Calculated properties

Within r²SCAN + SOC, Mn3Co2 [R-3m] is found to have an orbital moments (spins along c, Co) of 0.046 μB and an orbital moments (spins along [210], Co) of 0.047 μB.
ZnCu3Pt2 [P2_1/m] was studied in DFT-r2SCAN, where its absorption of a small sphere in water (400 to 700 nm) equals 20 μm²/μm³ and its absorption of a small sphere in water (700 to 1350 nm) equals 4.3 μm²/μm³.